We ran r2SCAN meta-GGA on Re substituting for Si (Re_Si) in quartz (SiO2) (P3221, no. 154) (net spin 1 μB at charge +2 and 2 μB at charge +1) (remark: such barriers missed their lab check, and real ones can be far lower) and found that its classical capture barrier from the configuration-coordinate curves (hole capture at charge +1) is 0.02 eV and its Marcus capture barrier (hole capture at charge +1) is 0.02 eV.
When the reaction Mo(CO)6 → Mo(CO)5* + CO* at a full inhibitor layer of C6H6 (bound by C6H6 → C6H5* + ½ H2; 2.6 per nm²) on bare molybdenum(110) (1.54 nm² cell, gas at 10 Pa) is calculated with transition-state theory on rev-vdW-DF2//r²SCAN+rVV10 (remark: not checked against measurements; from a constrained structure, not a true saddle; the inhibitors move aside, over an unknown barrier; the rate leaves out the wait in a deeper state, so may be far too fast; the top may be a constrained point on the way into the layer; with estimated vibrations), the log10 of the rate constant of the reaction from the adsorbed state in s⁻¹ (250 °C) is 3.3.
We ran r2SCAN meta-GGA on N on O's site in ZnInGaO4 (R3m) (ordered model, (3 Ga + 1 Zn)-coordinated O site, neutral, 1 unpaired electron) and found that its on-site force constant of N (softest direction) is 8.3 eV/Å², its on-site force constant of N (intermediate direction) is 20.3 eV/Å² and its on-site force constant of N (stiffest direction) is 20.3 eV/Å².
We ran harmonic transition-state theory on optB88-vdW//rev-vdW-DF2 on the reaction Ru(cymene)(tmm)* + O* → Ru(cymene)* + CH2C(CH2)CH2O* on Ru(0001) precovered with 7.5 O per nm² (1.59 nm² cell, cymene: p-cymene, tmm: trimethylenemethane) (remark: the same calculation in rev-vdW-DF2 missed its lab check on clean surfaces' barriers; only an estimate, as no saddle converged; may be too fast, as any rise to the separated fragments isn't counted) and found that its log10 of the forward rate constant in s⁻¹ (200 °C, per site at unit coverages) is 6.0, its log10 of the forward rate constant in s⁻¹ (300 °C, per site at unit coverages) is 7.2 and its log10 of the forward rate constant in s⁻¹ (400 °C, per site at unit coverages) is 8.0.
We ran rev-vdW-DF2 on the elementary step SiF3CH3* → CH3* + SiF3* on Si-terminated PtSi(011) (b < a < c setting) (remark: this method missed its lab check) and found that its activation barrier from the adsorbed reactant is 1.66 eV and its energy of the transition state relative to the gas-phase reactant is 1.36 eV.
When the reaction FeH2(CO)(g) → FeH2(g) + CO(g) is calculated with r²SCAN-D4//ωB97X-D3(BJ) (remark: not checked against measurements; a ground state's spin is unsure), the bond dissociation energy at 0 K is 0.92 eV.
When the BCl3 + SiH3N(CH3)2 → BCl2N(CH3)2 + SiH3Cl TS (ligand exchange, gas phase) (singlet path) is calculated with ωB97X-D3(BJ), the B-Cl distance (breaking bond) is 2.14 Å, the B-Cl Mayer bond order (breaking bond) is 0.57, the Si-N distance (breaking bond) is 2.17 Å, the Si-N Mayer bond order (breaking bond) is 0.46, the B-N distance (forming bond) is 1.51 Å and the B-N Mayer bond order (forming bond) is 0.97.
When the reaction SiCl2(g) → SiCl2* (addition to dangling bonds; the Si atom bridges the two sites) at two neighbouring rebonded atoms at a step's foot (bare Si and bare Si) on Si(001)-(2×1):H surface with SB steps of the rebonded type, bare only at the reaction site (4.73 nm² cell) is calculated with rev-vdW-DF2//r²SCAN+rVV10 (remark: not checked against measurements; one of the step's bonds has already formed), the adsorption energy before reaction (negative if bound) is -1.64 eV.
We ran r2SCAN meta-GGA on the Pd interstitial (Pd_i) in α-GaN (in the lowest form on its migration path) (remark: a rival form or path lies close; the supercell may bias an open shell's anisotropy; not checked against measurements) and found that its lowest principal value of the elastic dipole (positive if it expands the crystal) (charge +2, Fermi level at the valence band top) is 20.5 eV, its middle principal value of the elastic dipole (positive if it expands the crystal) (charge +2, Fermi level at the valence band top) is 24.3 eV and its highest principal value of the elastic dipole (positive if it expands the crystal) (charge +2, Fermi level at the valence band top) is 26.0 eV.
When an O atom (bonded to 3 In at 2.07 to 2.15 Å) in amorphous mixed oxide of indium, gallium and zinc in the atomic proportions 4:2:3 (defect-free, quenched sample 4) is calculated with r2SCAN meta-GGA (remark: such values missed their lab check; a learned potential made the glass), the quadrupole coupling C_Q of ¹⁷O is 3.66 MHz and the field-gradient asymmetry η is 0.41.
We ran harmonic transition-state theory on rev-vdW-DF2 on conversion of the ring species cyclo[CCH2CH2CHCHCH2CH2CH]* to cyclo[CCH2CH2CHCCH2CH2CH]* with release of H* onto Ir(111) (remark: this method missed its lab check on barriers) and found that its log10 of the forward rate constant in s⁻¹ (200 °C) is 12.6, its log10 of the forward rate constant in s⁻¹ (300 °C) is 12.7, its log10 of the forward rate constant in s⁻¹ (400 °C) is 12.7 and its log10 of the backward rate constant in s⁻¹ (300 °C, per site at unit coverages) is 7.1.
When C substituting for O (C_O) in corundum (Al2O3) (charge -2, no free-carrier scattering, 1e20 defects/cm³, averaged over directions) is calculated with r²SCAN + T-matrix and Boltzmann transport (remark: this method missed its lab check on dopants that give free carriers; the defect's scattering is probably a little low; the change in the bonds probably reaches beyond the atoms calculated), the lattice thermal conductivity at 300 K (free paths limited by boundaries to 20 nm) is 11.4 W/(m K), the lattice thermal conductivity at 300 K (free paths limited by boundaries to 100 nm) is 18.9 W/(m K) and the lattice thermal conductivity at 300 K (free paths limited by boundaries to 1000 nm) is 28.3 W/(m K).